Within DFT (r2SCAN), Al3Co2Cu in P-3m1 is found to have a density of 6.04 g/cm³, an energy above competing phases of 37 meV/atom, a cohesive energy of 4.43 eV/atom and a states at Fermi level of 0.21 per eV per atom.